First-principles data

DFT (PBEsol) predicts that Ni5S8 (C2/m) (+2% biaxial (001) strain at constant perpendicular cell length) has a calculated band gap of 0.00 eV.

DFT (PBEsol) gives C4Ta3Ti (Cmmm) a volume of 10.7 Å³ per atom.

DFT (PBEsol) predicts that WSnSe4 (Pmn21) has a density of states within about 0.4 eV of the Fermi level of 0.402 states/eV per atom.

DFT (PBEsol) predicts that Co3Ge2Nb3Si (P-6) (remark: doubtful) has a magnetic moment of 0.06 μB per atom.